First-principles data

Formula  System  Theory  Remark  Result
amorphous Al2O3 with 7.2 OH per nm²  C atom (bonded to 3 H and Si; one of 3 alike) of intact adsorbed SiMe3(OH), coverage 0.90 per nm²  PBEsol ΔSCF on r2SCAN+rVV10 geometries  not checked against measurements; one small patch, and a learned potential made the glass; the surface is metastable, as it has a lower form  core-level C 1s binding-energy shift (relative to C bonded to 3 H and Si in gaseous SiMe3(OH)) 0.19 eV
amorphous InZnO_x (In/Zn = 5/1)  O atom (neighbours Zn at 2.01 Å (which has 3 O), In at 2.05 Å (6 O), Zn at 2.09 Å (4 O), In at 2.18 Å (6 O); 2.76 Å from the defect) at an O vacancy (charge 0; the missing O was bonded to 1 In and 2 Zn; nearest metals Zn at 1.6 Å, Zn at 1.6 Å, In at 1.8 Å, In at 3.1 Å and In at 3.6 Å)  r2SCAN ΔSCF  not checked against measurements; a learned potential made the glass  core-level O 1s binding-energy shift (relative to its element's mean in the defect-free film) -0.08 eV
zinc oxide (ZnO)  V_O–S_O, charge +1, spin 1/2, about Cs symmetry, nucleus: Zn with 3 O at 1.91 to 1.94 Å, 3.51 Å from the atom with the most spin  HSE  this charge is never the stable one; the isotropic part lacks core polarization  principal ⁶⁷Zn hyperfine value (smallest in size) 11.2 MHz; principal ⁶⁷Zn hyperfine value (middle in size) 11.5 MHz; principal ⁶⁷Zn hyperfine value (largest in size) 18.6 MHz
Al(hfac)Cl2 adsorbed on Al/Cu-terminated θ-CuAl2(101)  hfac: hexafluoroacetylacetonate  rev-vdW-DF2  this method missed its lab check; the surface itself rearranges  adsorption energy (negative if bound) -1.66 eV; formation energy (against Al(s), HCl(g), H2O(g), CH4(g), HF(g) and H2(g)) 4.14 eV
amorphous In-Ga oxide (In:Ga = 1:5)  Ga atom (bonded to 4 O; 3.62 Å from the defect) at an O vacancy holding one H (charge -1; as H on metal; the missing O was bonded to 4 Ga; nearest metals Ga at 1.4 Å, Ga at 1.8 Å, Ga at 2.3 Å, Ga at 2.5 Å and Ga at 3.3 Å)  HSE06 on r2SCAN geometries  such values missed their lab check; a learned potential made the glass; it may ionize in a larger cell; metals trap two of the electrons, and in HSE06 such forms are almost never as stable as charge +1  quadrupole coupling C_Q of ⁷¹Ga -22.3 MHz
HfS2/Ga2S3 heterobilayer with polar α-In2Se3-type Ga2S3  cells: 1×1 on 1×1, polar layer: strained to match, dipole toward HfS2, fourfold side at the interface  rev-vdW-DF2  not checked against measurements; this method probably binds layers somewhat too strongly  interlayer binding energy 17.73 meV/Å²
Si(100)-(2×1):Cl with one Cl per dimer atom  etch step (*Si)SiCl3 + H2O(g) → *SiH + SiCl3(OH)(g) (H2O breaking the last Si-Si back bond; once the site has reacted with 2 Cl2), 1.18 nm² surface cell  RPBE//r2SCAN+rVV10  not checked against measurements; includes the strain of a crowded layer; may include the relief of strain in an etched pit  reaction energy (from the separated reactants to the separated products) -4.43 eV; reaction energy (from the separated reactants to the adsorbed products, before desorption) -4.21 eV; desorption energy of the gaseous product -0.21 eV
clean GaAs(001)-(2×4)β2  neutral Si atom on As's site, 2.55 nm² surface cell  HSE06-D3(BJ)//r2SCAN+rVV10  r2SCAN+rVV10 missed its lab check; a carrier lies partly on the slab's underside; its electronic state is in doubt; may include the trapping of the dopant's carrier  segregation energy from the seventh atomic layer to the top atomic layer (negative if favourable) -0.51 eV; segregation energy from the seventh atomic layer to the third atomic layer (a fourfold site) (negative if favourable) -0.46 eV; segregation energy from the seventh atomic layer to the third atomic layer (a threefold site next to one anion) (negative if favourable) -0.64 eV; segregation energy from the seventh atomic layer to the fifth atomic layer (negative if favourable) -0.01 eV
an intermediate of the gas-phase ligand exchange NbBr5 + BCl3 → NbBr4Cl + BBrCl2  singlet, with both the old and the new bonds  ωB97X-D3(BJ)  -  Nb-Br distance (bond that the reaction breaks) 2.67 Å; Nb-Br Mayer bond order (bond that the reaction breaks) 0.67; B-Cl distance (bond that the reaction breaks) 1.92 Å; B-Cl Mayer bond order (bond that the reaction breaks) 0.82; Nb-Cl distance (bond that the reaction forms) 2.59 Å; Nb-Cl Mayer bond order (bond that the reaction forms) 0.59
amorphous multicomponent oxide with In, Ga and Zn cations in a mole ratio of 2:1:3  O atom (bonded to 2 In and 1 Zn; 2.67 Å from the defect) at interstitial H (charge +1; as a hydroxyl; nearest metals Zn at 2.4 Å, In at 2.5 Å, Zn at 2.7 Å, In at 2.7 Å and Ga at 3.0 Å)  HSE06 on r2SCAN geometries  such values missed their lab check; a learned potential made the glass; includes a lasting rearrangement of the glass  quadrupole coupling C_Q of ¹⁷O 5.17 MHz
amorphous In-Zn oxide (In:Zn = 1:3)  Zn atom (bonded to 4 O at 1.93 to 2.05 Å), defect-free, quenched sample 5  r2SCAN with semicore states  such values missed their lab check; a learned potential made the glass; the sign means little, as η is near 1  quadrupole coupling C_Q of ⁶⁷Zn 21.2 MHz
O-site vacancy in 1:2 Sn:Zn amorphous oxide (cation atomic ratio)  site-averaged  HSE  a learned potential made the glass; probably too shallow; leaves out levels buried in the valence band, so may be too shallow; some of its traps are shallow in r2SCAN, and may ionise in a larger cell  filled Kohn-Sham defect level relative to the conduction band minimum (charge 0) -1.34 eV